[r²SCAN+U] K2Cu2IrO6 in R-3m: Cu spin moment magnitude (with SOC) = 0.31 Bohr magnetons
[HSE06] CsNaTe in P4/nmm: computed direct band gap = 2.99 eV, computed SOC-corrected band gap = 2.62 eV, computed SOC-corrected minimum direct gap = 2.73 eV
[r2SCAN] CaAu9Bi2 in P63/mmc: partial DOS of Ca 3d states at EF per eV and Ca atom = 0.25, partial DOS of Au 5d states at EF per eV and Au atom = 0.071, partial DOS of Bi 6s states at EF per eV and Bi atom = 0.024, partial DOS of Bi 6p states at EF per eV and Bi atom = 0.63
[r²SCAN shifted to the HSE06 gap] NaAmP₂S₆ in P-1: static index of refraction (electronic only) = 2.27, high-frequency dielectric constant = 5.14, n at 589 nm = 2.34, birefringence in the long-wavelength limit = 0.206, birefringence at 589 nm = 0.357, E_onset (direct absorption, α = 1/μm) = 1.77 eV
[r2SCAN] La₃Cu₃Au in Imm2: compression modulus = 56 GPa
[r²SCAN+U] MoP4O12 in P-1: heat of formation = -2.28 eV/atom
[r2SCAN] Sr₃Pt₂Si₂ in Immm: imaginary part of the interband dielectric function at 0.5 eV = 54, imaginary part of the interband dielectric function at 0.75 eV = 45, imaginary part of the interband dielectric function at 1 eV = 28, imaginary part of the interband dielectric function at 1.25 eV = 21, imaginary part of the interband dielectric function at 1.5 eV = 14, imaginary part of the interband dielectric function at 2 eV = 11
[r2SCAN] La₂RhIrAl₄ in Amm2: plasma energy = 3.65 eV, Fermi-surface rms average of vF = 4.14 ×10⁵ m/s, ρ0λ product = 16.8 ×10⁻¹⁶ Ω m², ωp,min = 3.30 eV, highest plasma frequency ωp in any direction = 4.00 eV, best-axis ρλ = 14.8 ×10⁻¹⁶ Ω m²
[r²SCAN+rVV10] Cs4InSbCl12 in P4/mmm: electric field gradient Vzz at Cs = -2.67 ×10²¹ V/m², Cs-site field-gradient asymmetry parameter = 0.41, absolute value of eQV_zz/h at the cesium nucleus = 0.221 MHz, highest Cs NQR frequency = 0.047 MHz, electric field gradient Vzz at In = 1.24 ×10²¹ V/m², In-site field-gradient asymmetry parameter = 0.00
[r2SCAN] MoMnCo in Imma: smallest manganese–manganese separation d_min = 2.34 Å, nearest-neighbour Mn–Co distance = 2.37 Å, nearest-neighbour Mo–Co distance = 2.76 Å
[r2SCAN] IrPdB in Fdd2: G = 76.4 GPa, elastic modulus (E) = 208 GPa, lateral contraction ratio ν = 0.36, density = 13.8 g cm⁻³, bulk modulus = 249 GPa, universal anisotropy = 1.1
[r2SCAN] Cu₂PdAl in F-43m: optical reflectivity R at 450 nm = 50 %, optical reflectivity R at 550 nm = 61 %, optical reflectivity R at 633 nm = 87 %, optical reflectivity R at 650 nm = 91 %